Computed values

formula	space group	theory	calculated Kohn–Sham gap of the ZrBeSi-type phase [eV]
ScPdAs	F-43m	the relaxation of a second structure type (r2SCAN)	0.00